crystal; system; theory; remark; result
gas-phase dissociation IrCp(cod) → IrCp + cod; cod: 1,5-cyclooctadiene; r2SCAN-D4//ωB97X-D3(BJ); not checked against measurements; bond dissociation energy at 0 K 5.27 eV
gas-phase dissociative electron attachment e⁻ + HfCl2(OEt) → HfCl2⁻ + OEt; -; ωB97M-V//ωB97X-D3(BJ); "not checked against measurements; a structure keeps a stray imaginary mode"; thermochemical threshold energy at 0 K 3.82 eV
P42/nmc-phase HfO2 whose cation sites are 12.5% La and whose O sites are 3.12% vacant, the vacancies compensating the dopant; 0% biaxial strain relative to the polar phase's (111) plane, lowest-energy orientation for this phase, one Hf28La4O62 SQS cell; HSE06 on r2SCAN+rVV10 geometries; "not checked against measurements; the tetragonal cell is distorted, and is tetragonal only on average; nearer to cubic than to tetragonal"; theoretical band gap (counting any defect levels) 5.7 eV
gas-phase reaction InFI2⁻ → InFI⁻ + I; -; ωB97M-V//ωB97X-D3(BJ); not checked against measurements; dissociation energy at 0 K 1.68 eV
the gas-phase reaction HfCl4(PH3) → HfCl4 + PH3; -; a collision-limit estimate on ωB97M(2)//PBE0-D3(BJ); "not checked against measurements; at the collision or kT/h limit"; log10 of an upper bound on the high-pressure rate constant in s⁻¹ (300 °C) 13.1
Mo in place of one Si atom 5.6 Å below the Si-terminated ZrSi2(021) surface; axes c < a < b, Mo relaxes off the site; RPBE on rescaled rev-vdW-DF2 geometries; the same calculation in rev-vdW-DF2 missed its lab check on pure metals; substitution energy (Mo taken from solid Mo, Si returned to solid Si) 1.94 eV
SiCl2 adsorbed on Co/Si-terminated CoSi2(110); -; detailed balance with unit sticking on r2SCAN+rVV10//rev-vdW-DF2; the same calculation in rev-vdW-DF2 missed its lab check on binding energies; "log10 of the desorption rate constant in s⁻¹ (200 °C) -10.1; log10 of the desorption rate constant in s⁻¹ (300 °C) -5.4; log10 of the desorption rate constant in s⁻¹ (400 °C) -2.2"
an isolated pair of neutral Be and Ti atoms; lowest electronic state found, relative to the separate atoms; scalar-relativistic ωB97M-V; not checked against measurements; "interaction energy (0.3 Å apart) 876.8 eV; interaction energy (0.35 Å apart) 603.3 eV; interaction energy (0.4 Å apart) 430.3 eV; interaction energy (0.45 Å apart) 317.5 eV; interaction energy (0.5 Å apart) 241.1 eV; interaction energy (0.6 Å apart) 146.4 eV"
gas-phase dissociation TeCl(NEtMe) → TeCl + NEtMe; -; ωB97M-V//ωB97X-D3(BJ); not checked against measurements; bond dissociation energy at 0 K 1.90 eV
TiO2 in the rutile structure with Al on 1 of the Ti sites and H on 1 of the interstitial sites in 8 formula units; pseudomorphic (110) film on RuO2, lowest-energy arrangement identified, space group P1, parent rutile axes, a ≤ b, single-domain constant-strain response at 0 K; DFT-LDA; "the same calculation in r2SCAN+rVV10 missed its lab check; the cell is polar, so this may be a frozen ferroelectric's response; r2SCAN+rVV10 missed a lab check of how strain shifts anatase's soft mode; undoped rutile TiO2 comes out much too soft"; "polarization induced by 1 MV/cm (normal to the film, in the softer sense) 14.54 μC/cm²; energy density stored at 1 MV/cm (normal to the film, in the softer sense) 7.30 J/cm³"
low-density amorphous InGaZnO4 (5.24 g/cm³); O atom (bonded to 1 In, 1 Ga and 1 Zn at 1.82 to 2.17 Å), quenched, defect-free, sample ID 3; r2SCAN with semicore states; "such values missed their lab check; a learned potential made the glass"; quadrupole coupling C_Q of ¹⁷O 4.28 MHz
H at the (20-21)[1-210] symmetric tilt grain boundary of hcp Ru; one solute per 0.72 nm² of boundary area; GGA-PBEsol; the same calculation in r2SCAN missed its lab check; segregation energy from an interstitial site in bulk Ru (negative if bound) (most stable site) -0.27 eV